First-principles data

Ag2SiS3 [Cmc21], (100) surface by r²SCAN+rVV10 -> IP 6.04 eV
rhombohedral MoB2S4(0001) surface [R-3m, no. 166] by r²SCAN+rVV10 -> IP 5.51 eV
monoclinic Cd2Se3S(0 0 1) surface [P21, no. 4] by r2SCAN -> IP 5.16 eV
trigonal LiSrAlSb2(11-20) surface [P3m1, no. 156] by r2SCAN -> IP 3.97 eV
cotunnite HfO2(0 0 1) surface by r2SCAN -> IP 7.50 eV
rhombohedral HfTa3O6(10-11) surface [R-3, no. 148] by r2SCAN -> IP 4.18 eV
Ag2InAlO4 [P-3m1], (10-10) surface by r2SCAN -> IP 5.51 eV
triclinic Cr2SiO5(0 0 1) surface [P-1, no. 2] by r2SCAN -> IP 5.73 eV
CClF3 [R3m], (11-20) surface by r²SCAN+rVV10 -> IP 8.84 eV
tetragonal BeGaBO4(1 0 0) surface [I-4, no. 82] by r2SCAN -> IP 7.81 eV
tetragonal LiTlS(0 0 1) surface [P4/nmm, no. 129] by PBEsol -> IP 4.19 eV
cubic RbAu(1 0 0) surface [Fm-3m, no. 225] by r2SCAN -> IP 5.10 eV